With r2SCAN meta-GGA, we obtain for SrLaMg6 (Amm2, #38) a number of electrons in occupied 5d states per La atom of 3.3, a lanthanum 5d band centre (filled states only, Fermi level at zero) of -1.08 eV, a number of electrons in occupied 4f states per La atom of 0.1 and a lanthanum 4f band centre (filled states only, Fermi level at zero) of -0.63 eV.
With r2SCAN meta-GGA, we obtain for CaAu3AlSn (C2/c) a number of electrons in occupied 5d states per Au atom of 9.7, a gold 5d band centre (filled states only, Fermi level at zero) of -5.08 eV, a number of electrons in occupied 3p states per Al atom of 2.3, an aluminum 3p band centre (filled states only, Fermi level at zero) of -4.13 eV, a number of electrons in occupied 5s states per Sn atom of 1.7 and a tin 5s band centre (filled states only, Fermi level at zero) of -7.18 eV.
With r²SCAN+U, we obtain for CrVO4-type VPO4 (Cmcm, #63) a number of electrons in occupied 3d states per V atom of 3.1, a VBM-referenced center of mass of the occupied V 3d partial DOS of -2.24 eV, a number of electrons in occupied 3p states per P atom of 1.0, a VBM-referenced center of mass of the occupied P 3p partial DOS of -6.71 eV, a number of electrons in occupied 2p states per O atom of 5.0 and a VBM-referenced center of mass of the occupied O 2p partial DOS of -4.45 eV.
Calculations on C6H11BrO2 (P21/c, #14) with r²SCAN+rVV10 yield a number of electrons in occupied 4p states per Br atom of 5.1 and a VBM-referenced center of mass of the occupied Br 4p partial DOS of -0.92 eV.